Within r2SCAN with HSE06 band edges, the Ru_Al defect in B3 AlP (optimal growth conditions for doping, Ru at -0.7 eV and Al at -0.81 eV on a chemical-potential scale where the pure elements are 0) (remark: not checked against measurements) is found to have a formation energy in the +1 charge state with the Fermi level at the valence band maximum of 1.33 eV, a formation energy in the 0 charge state with the Fermi level at the valence band maximum of 2.59 eV, a formation energy in the -1 charge state with the Fermi level at the valence band maximum of 4.53 eV, a formation energy in the -2 charge state with the Fermi level at the valence band maximum of 7.17 eV and a defect formation energy at mid-gap of 2.47 eV.
Within r2SCAN with HSE06 band edges, the As_O defect in HfZrO4 (#2) (ordered alloy, 2i site coordinated by 1 Hf, 2 Zr and 1 O (mean distance 2.20 Å), growth conditions minimizing the formation energy, μ_As = 0 eV and μ_O = -4.18 eV referenced to the elemental phases) (remark: an unsure finite-size correction; not checked against measurements) is found to have a formation energy in the +5 charge state with the Fermi level at the valence band maximum of -7.64 eV and a formation energy in the +4 charge state with the Fermi level at the valence band maximum of -5.60 eV.
Within r2SCAN with HSE06 band edges + a hydrogenic model with r2SCAN's band mass, the Mg_i defect in GaAs (at the chemical-potential limit giving the lowest formation energy, Δμ(Mg) = -0.72 eV (elemental reference)) (remark: a lower state may be missing; not checked against measurements) is found to have a formation energy in the +1 charge state with the Fermi level at the valence band maximum of 1.96 eV and a formation energy in the 0 charge state with the Fermi level at the valence band maximum of 3.31 eV.
Within r2SCAN with HSE06 band edges, the Si_i defect in C (#227) (at the chemical-potential limit giving the lowest formation energy, Δμ(Si) = -0.7 eV (elemental reference)) (remark: a lower state may be missing; an unsure finite-size correction; not checked against measurements) is found to have a formation energy in the +2 charge state with the Fermi level at the valence band maximum of 15.47 eV.
Within r2SCAN with HSE06 band edges + a hydrogenic model with r2SCAN's band mass, the Si_Al defect in InAl7N8 (#8) (ordered alloy, 4b site with 4 N nearest neighbors at an average distance of 1.89 Å, Δμ_Si = -2.71 eV and Δμ_Al = -3.06 eV relative to the elemental phases) (remark: not checked against measurements) is found to have a formation energy in the 0 charge state with the Fermi level at the valence band maximum of 2.14 eV.
The Si_i defect in ZrO2 (#137) (at the chemical-potential limit giving the lowest formation energy, Δμ(Si) = -0.1 eV (elemental reference)) was studied in r2SCAN with HSE06 band edges (remark: a lower state may be missing; not checked against measurements), where its formation energy in the +3 charge state with the Fermi level at the valence band maximum equals -7.02 eV, its formation energy in the +2 charge state with the Fermi level at the valence band maximum equals -2.71 eV and its formation energy in the +1 charge state with the Fermi level at the valence band maximum equals 1.89 eV.
Ru on Al's site in In3AlAs4 (P-43m) (an ordered alloy, in the growth that favours it most, with chemical potentials relative to the elements of -0.63 eV for Ru and -0.83 eV for Al) was studied in r2SCAN+rVV10 with HSE06 band edges (remark: not checked against measurements), where its formation energy in the +3 charge state with the Fermi level at the valence band maximum equals 2.69 eV, its formation energy in the +2 charge state with the Fermi level at the valence band maximum equals 2.11 eV, its formation energy in the +1 charge state with the Fermi level at the valence band maximum equals 1.80 eV, its formation energy in the 0 charge state with the Fermi level at the valence band maximum equals 2.62 eV, its formation energy in the -1 charge state with the Fermi level at the valence band maximum equals 3.79 eV and its formation energy in the -2 charge state with the Fermi level at the valence band maximum equals 5.24 eV.
The Na_B defect in hexagonal BN (optimal growth conditions for doping, Na at -0.05 eV and B at -1.77 eV on a chemical-potential scale where the pure elements are 0) was studied in r2SCAN+rVV10 with HSE06 band edges (remark: not converged with the cell's size; the defect may not keep this charge in a larger cell; not checked against measurements), where its formation energy in the +1 charge state with the Fermi level at the valence band maximum equals 6.03 eV.
Mn on Ti's site in anatase TiO2 (I41/amd) (in the growth that favours it most, with chemical potentials relative to the elements of -4 eV for Mn and -7.8 eV for Ti) was studied in r2SCAN with HSE06 band edges (remark: not checked against measurements), where its formation energy in the +3 charge state with the Fermi level at the valence band maximum equals -1.35 eV, its formation energy in the +1 charge state with the Fermi level at the valence band maximum equals -0.17 eV, its formation energy in the 0 charge state with the Fermi level at the valence band maximum equals 0.43 eV, its formation energy in the -1 charge state with the Fermi level at the valence band maximum equals 3.17 eV and its defect formation energy at mid-gap equals 0.43 eV.
Within r2SCAN with HSE06 band edges, the As_Ga defect in GaAl7N8 (#8) (ordered alloy, under the most favorable growth conditions for the defect, Δμ_As = -0.64 eV and Δμ_Ga = -0.27 eV relative to the elemental phases) (remark: not checked against measurements) is found to have a formation energy in the +2 charge state with the Fermi level at the valence band maximum of -1.34 eV, a formation energy in the +1 charge state with the Fermi level at the valence band maximum of 2.06 eV, a formation energy in the 0 charge state with the Fermi level at the valence band maximum of 5.15 eV, a formation energy in the -1 charge state with the Fermi level at the valence band maximum of 9.72 eV, a formation energy in the -2 charge state with the Fermi level at the valence band maximum of 14.35 eV and a defect formation energy at mid-gap of 3.89 eV.
The Sn_Ti defect in Pb2ZrTiO6 (#160) (optimal growth conditions for doping, Sn at -0.8 eV and Ti at -5.26 eV on a chemical-potential scale where the pure elements are 0) was studied in r2SCAN with HSE06 band edges (remark: not checked against measurements), where its formation energy in the +2 charge state with the Fermi level at the valence band maximum equals 0.91 eV, its formation energy in the +1 charge state with the Fermi level at the valence band maximum equals -0.08 eV, its formation energy in the 0 charge state with the Fermi level at the valence band maximum equals 0.12 eV and its defect formation energy at mid-gap equals 0.12 eV.
Within r2SCAN+rVV10 with HSE06 band edges + a hydrogenic model with r2SCAN's band mass, the Ag_i defect in InP (at the chemical-potential limit giving the lowest formation energy, Δμ(Ag) = 0 eV (elemental reference)) (remark: a lower state may be missing; not checked against measurements) is found to have a formation energy in the 0 charge state with the Fermi level at the valence band maximum of 1.98 eV.
B on O's site in HfSiO4 (I41/amd) (in the growth that favours it most, with chemical potentials relative to the elements of -0.15 eV for B and -4.37 eV for O) was studied in r2SCAN with HSE06 band edges (remark: not checked against measurements), where its formation energy in the -3 charge state with the Fermi level at the valence band maximum equals 21.22 eV and its defect formation energy at mid-gap equals 4.53 eV.
The Al_Si defect in zinc blende GeSi (optimal growth conditions for doping, Al at 0 eV and Si at 0 eV on a chemical-potential scale where the pure elements are 0) was studied in r2SCAN with HSE06 band edges (remark: not checked against measurements), where its formation energy in the -1 charge state with the Fermi level at the valence band maximum equals 0.70 eV and its defect formation energy at mid-gap equals 0.15 eV.
Within r2SCAN with HSE06 band edges + a hydrogenic model with r2SCAN's band mass, the Sc_C defect in 3C-SiC (optimal growth conditions for doping, Sc at -1.22 eV and C at -0.06 eV on a chemical-potential scale where the pure elements are 0) (remark: not converged with the cell's size; not checked against measurements) is found to have a formation energy in the 0 charge state with the Fermi level at the valence band maximum of 9.71 eV.
The Mn_i defect in ZnO (at the chemical-potential limit giving the lowest formation energy, Δμ(Mn) = -0.68 eV (elemental reference)) was studied in r2SCAN with HSE06 band edges (remark: a lower state may be missing; not checked against measurements), where its formation energy in the +2 charge state with the Fermi level at the valence band maximum equals -1.85 eV and its defect formation energy at mid-gap equals 0.70 eV.
Li on Mg's site in MgO (Fm-3m) (in the growth that favours it most, with chemical potentials relative to the elements of -2.42 eV for Li and -4.85 eV for Mg) was studied in r2SCAN with HSE06 band edges (remark: not checked against measurements), where its formation energy in the -1 charge state with the Fermi level at the valence band maximum equals 2.45 eV and its defect formation energy at mid-gap equals -0.82 eV.
Within r2SCAN+rVV10 with HSE06 band edges, the Ru_i defect in GaSb (at the chemical-potential limit giving the lowest formation energy, Δμ(Ru) = -0.71 eV (elemental reference)) (remark: an unsure finite-size correction; a lower state may be missing; not checked against measurements) is found to have a formation energy in the +2 charge state with the Fermi level at the valence band maximum of 3.55 eV, a formation energy in the 0 charge state with the Fermi level at the valence band maximum of 3.17 eV, a formation energy in the -1 charge state with the Fermi level at the valence band maximum of 4.20 eV, a formation energy in the -2 charge state with the Fermi level at the valence band maximum of 5.39 eV and a defect formation energy at mid-gap of 3.17 eV.
Within r2SCAN with HSE06 band edges, the Ga_Ca defect in fluorite CaF2 (optimal growth conditions for doping, Ga at 0 eV and Ca at -4.95 eV on a chemical-potential scale where the pure elements are 0) (remark: an unsure finite-size correction; not checked against measurements) is found to have a formation energy in the -4 charge state with the Fermi level at the valence band maximum of 35.21 eV and a formation energy in the -5 charge state with the Fermi level at the valence band maximum of 45.26 eV.
Within r2SCAN with HSE06 band edges, the Ti_i defect in α-Si3N4 (at the chemical-potential limit giving the lowest formation energy, Δμ(Ti) = -1.67 eV (elemental reference)) (remark: a lower state may be missing; the defect may not keep this charge in a larger cell; an unsure finite-size correction; not checked against measurements) is found to have a formation energy in the +4 charge state with the Fermi level at the valence band maximum of -2.49 eV.
Within r2SCAN+rVV10 with HSE06 band edges, the Si_i defect in AlSb (at the chemical-potential limit giving the lowest formation energy, Δμ(Si) = 0 eV (elemental reference)) (remark: a lower state may be missing; not checked against measurements) is found to have a formation energy in the +2 charge state with the Fermi level at the valence band maximum of 1.68 eV, a formation energy in the +1 charge state with the Fermi level at the valence band maximum of 2.46 eV, a formation energy in the 0 charge state with the Fermi level at the valence band maximum of 3.48 eV, a formation energy in the -1 charge state with the Fermi level at the valence band maximum of 4.99 eV, a formation energy in the -2 charge state with the Fermi level at the valence band maximum of 6.46 eV and a defect formation energy at mid-gap of 3.33 eV.
Within r2SCAN with HSE06 band edges, the Si_O defect in beta-Ga2O3 (4i Wyckoff site, 3 Ga neighbours, mean distance 1.87 Å, most favourable growth conditions, Δμ_Si = -2.33 eV and Δμ_O = -3.37 eV relative to the elemental phases) (remark: a lower state may be missing; an unsure finite-size correction; not checked against measurements) is found to have a formation energy in the +4 charge state with the Fermi level at the valence band maximum of -6.68 eV and a formation energy in the +3 charge state with the Fermi level at the valence band maximum of -2.90 eV.
The Ag_Ta defect in B-Ta2O5 (#15) (optimal growth conditions for doping, Ag at 0 eV and Ta at -8.07 eV on a chemical-potential scale where the pure elements are 0) was studied in r2SCAN with HSE06 band edges (remark: not checked against measurements), where its formation energy in the +3 charge state with the Fermi level at the valence band maximum equals 1.98 eV, its formation energy in the +2 charge state with the Fermi level at the valence band maximum equals 3.61 eV, its formation energy in the +1 charge state with the Fermi level at the valence band maximum equals 4.76 eV, its formation energy in the 0 charge state with the Fermi level at the valence band maximum equals 5.76 eV, its formation energy in the -1 charge state with the Fermi level at the valence band maximum equals 7.05 eV and its formation energy in the -2 charge state with the Fermi level at the valence band maximum equals 8.61 eV.
Within r2SCAN with HSE06 band edges, the W_In defect in ZnInGaO4 (#160) (optimal growth conditions for doping, W at -0.36 eV and In at -0.02 eV on a chemical-potential scale where the pure elements are 0) (remark: not checked against measurements) is found to have a formation energy in the +3 charge state with the Fermi level at the valence band maximum of -6.21 eV, a formation energy in the +2 charge state with the Fermi level at the valence band maximum of -4.25 eV, a formation energy in the +1 charge state with the Fermi level at the valence band maximum of -1.63 eV and a defect formation energy at mid-gap of -1.66 eV.